Q: What does optB88-vdW//rev-vdW-DF2 give for the reaction Si(CH3)(N(CH3)2)* → SiN(CH3)2* + CH3* on Mo(110) (remark: the same calculation in rev-vdW-DF2 missed its lab check)?
A: The forward barrier Ea,fwd, referenced to the adsorbed reactant is 1.02 eV.

Q: What does r²SCAN+rVV10 give for polar orthorhombic (Pca21) HfO2 with Y on 6.25% of the cation sites, Si on 3.12% of the cation sites and compensating vacancies on 1.56% of the O sites (stress-free, one quasi-random Hf29Y2SiO63 cell, single domain, axis 1 the long one and 3 along the polarization as counted from fluorite) (remark: not checked against measurements)?
A: The piezoelectric charge constant d33 is -1.2 pm/V, the piezoelectric charge constant d31 is -1.2 pm/V, the piezoelectric charge constant d32 is -1.7 pm/V, the piezoelectric charge constant d15 is 0.8 pm/V, the piezoelectric charge constant d24 is 9.3 pm/V and the substrate-clamped piezoelectric response d33,f along c is -2.06 pm/V.

Q: What does r²SCAN-D4//ωB97X-D3(BJ) give for the formation of Cl⁻ and neutral SnCl3(thf) by DEA to SnCl4(thf) in the gas phase (thf: tetrahydrofuran) (remark: not checked against measurements)?
A: The thermochemical onset at 0 K is -0.21 eV.

Task: estimate the RPBE on rescaled rev-vdW-DF2 geometries result for a γ-TiAl(110) slab with one Sb-for-Al substitution in the top atomic layer of its Al-terminated surface (4-atom cell indexing) (remark: the same calculation in rev-vdW-DF2 missed its lab check on pure metals).
Answer: substitution energy E_sub with SbH3 gas minus 3/2 H2 as the Sb reservoir and solid Al as the Al reservoir -1.89 eV and segregation energy relative to the equivalent site 5.5 Å below the surface (negative if this site is favored) -1.26 eV

Task: estimate the r2SCAN result for interstitial H paired with a substitutional Ti impurity at the Al site in w-AlN (charge 0, Cs symmetry, local vibrational mode: the 2nd highest of 3).
Answer: harmonic vibrational frequency 1457 cm⁻¹ and harmonic vibrational frequency of the deuterated defect (H → D) 1053 cm⁻¹

Task: estimate the detailed balance with unit sticking on r²SCAN+rVV10//rev-vdW-DF2 result for adsorbed HBr on silicon-terminated MoSi2(10-11) (hexagonal polymorph) (remark: the same calculation in rev-vdW-DF2 missed its lab check on binding energies).
Answer: common logarithm of the desorption rate coefficient k_des in s⁻¹ at 200 °C 11.5, common logarithm of the desorption rate coefficient k_des in s⁻¹ at 300 °C 11.9 and common logarithm of the desorption rate coefficient k_des in s⁻¹ at 400 °C 12.2

Q: What does PBEsol give for Ag_3/m-HfO2(-111) (clean surface) (no reaction with the surface) (remark: the same calculation in r2SCAN+rVV10 missed its lab check)?
A: The energy of the heaped or upright form less the flat-lying form is 0.20 eV.

Q: What does harmonic transition-state theory on rev-vdW-DF2 give for the reaction cyclo[CH2CH2CH2CHCH2CH2CHCH]* → cod* + H* on Si-terminated IrSi(011) (axes b < a < c) (cod: 1,5-cyclooctadiene) (remark: this method missed its lab check on barriers)?
A: The decadic logarithm of the forward rate coefficient in s⁻¹ at 200 °C is 2.8, the decadic logarithm of the forward rate coefficient in s⁻¹ at 300 °C is 4.6, the decadic logarithm of the forward rate coefficient in s⁻¹ at 400 °C is 5.8 and the log10 kb (s⁻¹ per site, unit coverages) at 300 °C is 7.7.